Simulation summary

Formula	Space group	Theory	Result
SrCaSe2S2	Pnc2	r2SCAN	mean nearest-neighbour distance of S 2.257 Å
Cu4Hf2Se5S	Pm	r2SCAN	mean nearest-neighbour distance of S 2.245 Å; mean nearest-neighbour distance of Se 2.395 Å
Sn2Ge8Se5STe4	Amm2	r2SCAN	mean nearest-neighbour distance of S 2.398 Å
AgZnPSO3	P1	PBEsol	mean nearest-neighbour distance of S 2.098 Å
K2SrZn2S4	C2/m	HSE06	mean nearest-neighbour distance of S 2.355 Å
K2Sn4Se5S3	P1	HSE06	mean nearest-neighbour distance of S 2.379 Å
Sr2SO5	C2	r2SCAN	mean nearest-neighbour distance of S 1.604 Å; mean nearest-neighbour distance of O 1.522 Å
Ag4C4N4Te3S	Pm	r2SCAN	mean nearest-neighbour distance of S 1.650 Å; mean nearest-neighbour distance of Te 2.033 Å
bismuth disulfide	C2/m	HSE06+D3	mean nearest-neighbour distance of S 2.318 Å
KSn2Se2S2	P1	HSE06	mean nearest-neighbour distance of S 2.391 Å
TaSn3TeS5Se2	Pm	r2SCAN+rVV10	mean nearest-neighbour distance of S 2.524 Å; mean nearest-neighbour distance of Te 2.849 Å